First-principles data

## MoO2F2(ads) → MoOF2(ads) + O(ads) on Mo(110) at an O precoverage of 10.7 nm⁻², simulation cell of 1.12 nm² in the surface plane
optB88-vdW//rev-vdW-DF2 results
remark: the same calculation in rev-vdW-DF2 missed its lab check on clean surfaces' barriers; the layer has a lower arrangement that the search missed; the barrier may be far too high, as the path may not begin at the reactant's lowest pose; the layer rearranges into a higher form than its reference, and a lower one may exist
transition-state energy relative to the gas-phase reactant: -1.59 eV

## H2O* → OH* + H* on Ru(0001) precovered with 2.9 PF3/nm², simulation cell of 1.02 nm² in the surface plane
optB88-vdW//rev-vdW-DF2 results
remark: the same calculation in rev-vdW-DF2 missed its lab check on clean surfaces' barriers; any barrier to entering the layer is left out
transition-state energy relative to the gas-phase reactant: 0.21 eV